First-principles data

Compound & System & Theory & Remark & log10 k_fwd (s⁻¹) at 200 °C & log10 k_fwd (s⁻¹) at 300 °C & log10 k_fwd (s⁻¹) at 400 °C & Common logarithm of the rate constant of the back reaction in s⁻¹ per site, at 300 °C and unit coverages & log10(reaction probability per collision from the gas) at 300 °C, site blocking by the layer ignored \\
\hline
the reaction HCHO* → CH2* + O* on Ir(111) precovered with 7.8 CO per nm² & 1.03 nm² cell & harmonic transition-state theory on rev-vdW-DF2 & this method missed its lab check on clean surfaces' barriers; the layer rearranges into a higher form than its reference, and a lower one may exist & 1.4 & 3.4 & 4.8 & 4.1 & -8.3 \\